Calculated properties

Crystal  Symmetry  Case  Theory  Remark  Isotropic hyperfine coupling constant of ⁶⁷Zn [MHz]  ⁶⁷Zn dipolar hyperfine coupling T (A∥ = a_iso + 2T) [MHz]
wurtzite ZnO  P63mc  Cu on Zn's site next to a vacancy of Zn, charge -1, spin 1, about Cs symmetry, nucleus: Zn with 4 O at 1.96 to 2.01 Å, 3.28 Å from the atom with the most spin, mean of 2 alike  r²SCAN on HSE06 geometries  the isotropic part lacks core polarization  -2.85  -0.35